IrNi3Ge2Si2 (Amm2) | SevenNet-0 (machine-learned potential) (remark: doubtful: it relaxed to a cell whose proportions differ from the given one's by over 8%) | Hill-averaged shear modulus GH 26.37 GPa | Young's modulus (Voigt–Reuss–Hill average) 75.91 GPa | Poisson's ratio (Hill) 0.439 | longitudinal wave speed cL in a polycrystal 5.183 km s⁻¹ | transverse acoustic velocity vT in polycrystalline form 1.709 km s⁻¹ | Debye temperature from elastic wave velocities 245.6 K
Ag-Sn compound Ag5Sn (R32) | PET-OMat-S (machine-learned potential) | Hill-averaged shear modulus GH 21.42 GPa | Young's modulus (Voigt–Reuss–Hill average) 58.81 GPa | elastic stiffness constant C11 103.1 GPa | elastic stiffness constant C12 67.48 GPa | elastic stiffness constant C13 57.99 GPa | elastic stiffness constant C33 120.2 GPa